Ta on Hf's site next to interstitial H in HfO2 (Pca21) (charge -1, spin 1/2, about C1 symmetry, nucleus: H with 1 Ta at 1.82 Å and 2 Hf at 2.02 to 2.44 Å, part of the defect, 1.82 Å from the atom with the most spin) was studied in hybrid DFT (HSE06) (remark: the electron may be partly the host's own), where its A$_{iso}$(¹H) equals -26.3 MHz, its electron–nuclear dipolar coupling A$_{dip}$ of ¹H (A∥ = A$_{iso}$ + 2A_dip) equals 7.92 MHz, its net spin within the atom's Voronoi cell equals 0.048 electrons, its net s-electron spin within the atom's projector augmented-wave sphere equals -0.007 electrons and its p contribution to the site's PAW-sphere spin magnetisation equals 0.001 electrons.
Within DFT-PBEsol, a surface Si vacancy on Si-terminated NbSi$_2$(10$\bar{1}$1) (C40 structure) (outermost atoms shifted to the lowest-energy configuration found without enlarging the as-cut cell) (remark: the same calculation in r2SCAN missed its lab check on pure metals' adatoms; a lower path may exist; this form of the face wouldn't be stable in equilibrium) is found to have a ΔE$_{mig}$ (⊥ [010], relative to lowest metastable state on path) of 1.18 eV and a transition-state energy relative to the unreconstructed defect for migration perpendicular to [010] of 1.18 eV.
A C atom (in C5H12CuNO; bonded to 2 H, N and C) of the adsorbed product of the step Si-H* + Cu(dmap)2 → Si-Cu(dmap)* + Hdmap (dmap = 1-dimethylamino-2-propoxo) on Si(100)-(2×1):H with H–Si–Si–H dimers (surface coverage 0.85 nm⁻²) was studied in r²SCAN ΔSCF on r²SCAN+rVV10 geometries (remark: not checked against measurements; the product may have lower forms), where its shift in C 1s core ionisation energy relative to carbon attached to 4 H in CH$_4$ gas equals -0.49 eV, its C 1s initial-state shift vs. C bound to 4 H in CH$_4$(g) equals 1.94 eV and its electronic relaxation part of the carbon 1s XPS shift, referenced to C attached to 4 H in CH$_4$ vapour equals -2.43 eV.
Those unreacted O-H bonds that were held in place (3 per cell) around the step O-H* + O-HfCl3* → (O)2HfCl2* + HCl (earlier: HfCl4 binds at O-H and loses Cl as HCl) on ZrO$_2$($\bar{1}$11) (monoclinic, hydroxylated, 4.5 bridging OH/nm²) (lateral cell size 1.3 nm²) was studied in finite-field PBEsol (remark: not checked against measurements; the product may have lower forms; each bond is taken as a local mode), where its summed IR stretch intensity (after the step, E ⊥ surface) equals 35 km/mol.
Within r²SCAN+rVV10, the reaction Si-Si + HCl → Si-Cl + H-Si of one molecule with one Si-Si bond in amorphous SiOₓ with x = 1.5 (modelled as Si44O66) (at one 2.31 Å bond picked as typical, with the attacked Si bonded to 1 O and 3 Si, and the leaving Si to 3 O and 1 Si at angles of 105°, 111° and 116° to the bond, in the product) (remark: the glass is a bond-switching model) is found to have a Bader charge on the attacked Si atom of 1.44 e, a Bader charge of the leaving silicon of 3.12 e, a QTAIM charge of the molecule's Cl atom of -0.74 e and a transferred-H Bader charge of -0.67 e.
Within optB86b-vdW on r²SCAN geometries, Ir solute in Ni$_3$Si (#221) (Δμ$_i$ ≤ 0 and vacancy E$_f$ ≥ 0 as the only bounds on the rich limits, no limits from other compounds) (remark: not checked against measurements) is found to have an equilibrium interstitial diffusion activation energy Q in the Ni-rich limit, measured from its lowest-energy site of 4.41 eV and an equilibrium interstitial diffusion activation energy Q in the Si-rich limit, measured from its lowest-energy site of 5.01 eV.
Within LAK with a full core hole on r²SCAN geometries, an O atom (neighbours Ga at 1.83 Å (which has 5 O), Zn at 1.88 Å (4 O), Zn at 1.94 Å (4 O)) in a-Ga-Zn-O (cation ratio Ga:Zn = 1:2) (no defects, quench #6, broadening = 1 eV, energy calibrated to expt. ZnO peak) (remark: such values missed their lab check; a learned potential made the glass) is found to have an O K-edge absorption onset at a cross section of 0.25 Mb of 532.01 eV, a center of gravity of the O K-edge absorption from 528 to 548 eV of 538.80 eV, a position of the 1st of 4 absorption peaks at the O K edge of 533.5 eV, an absorption peak position E$_{peak}$ at the O K edge (peak 2 of 4) of 534.7 eV, an O K-edge absorption peak energy (3rd of 4 peaks) of 537.8 eV and an E$_{peak}$ (O K-edge XAS, peak 4 of 4) of 544.8 eV.
A Zn atom (bonded to 4 O; 3.31 Å from the defect) at an O vacancy (charge +2; the missing O was bonded to 1 In and 4 Zn; nearest metals Zn at 2.0 Å, Zn at 2.1 Å, Zn at 2.3 Å, In at 2.4 Å and Zn at 3.0 Å) in a-In-Zn-O (cation ratio In:Zn = 1:3) was studied in DFT (r2SCAN) (remark: such values missed their lab check; a learned potential made the glass; includes a lasting rearrangement of the glass), where its nuclear quadrupole coupling constant C_Q of ⁶⁷Zn equals 13.6 MHz and its EFG asymmetry parameter η equals 0.75.
Within optB88-vdW//rev-vdW-DF2, CCHCHCHC(ads) → CHCHCHC(ads) + C(ads) on Rh(100) (remark: the same calculation in rev-vdW-DF2 missed its lab check) is found to have a forward barrier E$_a$,fwd, referenced to the adsorbed reactant of 1.26 eV.
Within RPBE at r²SCAN's lattice, a magnesium–hydrogen defect pair (Mg$_{C}$–H$_{i}$) in cubic diamond (C) (defect charge 0, Cs point symmetry) (remark: may depend on the cell's size and k-points) is found to have a H-C bond distance at the defect site of 1.067 Å and a Mg-H bond distance at the defect site of 1.543 Å.
SiH adsorbed on Si-terminated Mo3Si(110) precovered with 4.4 Cl per nm² (1.35 nm² cell) was studied in RPBE//rev-vdW-DF2 (remark: the same calculation in rev-vdW-DF2 missed its lab check on clean surfaces), where its formation energy ΔE$_f$ with respect to gaseous SiH$_4$ and H$_2$ equals -0.48 eV.
Within DFT (r2SCAN), one impact of a neutral 50 eV Ar atom on (0001) face of α-quartz SiO$_2$ bearing 9.7 geminal Si–OH per nm², after 2.8 HCl per nm² were added (incident along the normal, on a line that passes 1.88 Å from Cl 2.1 Å above the top and 0.48 Å from H 0.6 Å above the top, slab at 0 K, at the moment of the greatest force on the projectile) (remark: not checked against measurements; one trajectory, not a mean) is found to have a potential energy relative to the slab at rest and the projectile at infinity of 14.89 eV.